[AMSET without the carriers' screening of phonons (r²SCAN's bands fitted to HSE06's, with spin-orbit coupling)] V2O5 in P4/n, temperature: 900, bands: hse06, carriers: electrons, doping: 19: S (AMSET, n_e = 10¹⁹ cm⁻³, T = 900 K) = -511 μV K⁻¹, peak n-type thermoelectric power factor S²σ at 900 K from AMSET = 4.9 μW/(cm K²), maximum n-type power factor along the best axis at 900 K (AMSET) = 7.3 μW/(cm K²), n-type power factor anisotropy at 900 K (AMSET, best-axis peak over worst-axis value at the same doping) = 69.8, zT_max (n-type, 900 K, assumed κ_lat) = 0.36
[AMSET without the carriers' screening of phonons (r²SCAN's bands fitted to HSE06's, with spin-orbit coupling)] HgS in C2/c, temperature: 900, bands: hse06, carriers: electrons, doping: 19: S (AMSET, n_e = 10¹⁹ cm⁻³, T = 900 K) = -412 μV K⁻¹, peak n-type thermoelectric power factor S²σ at 900 K from AMSET = 11.6 μW/(cm K²), maximum n-type power factor along the best axis at 900 K (AMSET) = 17.6 μW/(cm K²), n-type power factor anisotropy at 900 K (AMSET, best-axis peak over worst-axis value at the same doping) = 2.7, zT_max (n-type, 900 K, assumed κ_lat) = 0.57
[AMSET without the carriers' screening of phonons (r²SCAN's bands fitted to HSE06's, with spin-orbit coupling)] Ba3BN3 in P212121, temperature: 900, bands: hse06, carriers: electrons, doping: 19: S (AMSET, n_e = 10¹⁹ cm⁻³, T = 900 K) = -315 μV K⁻¹, peak n-type thermoelectric power factor S²σ at 900 K from AMSET = 1.9 μW/(cm K²), maximum n-type power factor along the best axis at 900 K (AMSET) = 2.2 μW/(cm K²), n-type power factor anisotropy at 900 K (AMSET, best-axis peak over worst-axis value at the same doping) = 1.4, zT_max (n-type, 900 K, assumed κ_lat) = 0.15
[AMSET without the carriers' screening of phonons (r²SCAN's bands fitted to HSE06's, with spin-orbit coupling)] MgCd3Te8 in R-3, temperature: 900, bands: hse06, carriers: electrons, doping: 19: S (AMSET, n_e = 10¹⁹ cm⁻³, T = 900 K) = -449 μV K⁻¹, peak n-type thermoelectric power factor S²σ at 900 K from AMSET = 12.1 μW/(cm K²), maximum n-type power factor along the best axis at 900 K (AMSET) = 14.6 μW/(cm K²), n-type power factor anisotropy at 900 K (AMSET, best-axis peak over worst-axis value at the same doping) = 1.3, zT_max (n-type, 900 K, assumed κ_lat) = 0.83